First-principles data

[r2SCAN] Ba₃AgTeO₆F in P2₁/m, monoclinic: atomic volume = 16.6 A^3/atom